First-principles data

GGA-PBEsol gives Pd4Au3Sn2 (C2/m) an elastic Debye temperature of 216.1 K.
PET-MAD-S 1.6 (machine-learned potential) gives the rubidium copper zinc sulfide RbCuZnS₂ (No. 67) an elastic Debye temperature of 185.4 K.
GGA-PBEsol predicts that Nb2CrRu (P4/mmm) has an elastic Debye temperature of 418.1 K.
GGA-PBEsol predicts that ordered Pt₃Ge₁.₅Si₀.₅ (No. 38) has an elastic Debye temperature of 259.7 K.